Simulation summary

1. monoclinic Ca1 La1 Mn1 Nb1 O6 (010) (Pc): the study of adsorption in HSE06 (starting from r²SCAN's structures) E$_{ads}$(H) from HSE06 0.29 eV
2. trigonal Sc3 Si1 Te2 (01$\bar{1}$2) (P$\bar{3}$m1): the study of adsorption in HSE06 (starting from r²SCAN's structures) E$_{ads}$(H) from HSE06 -0.09 eV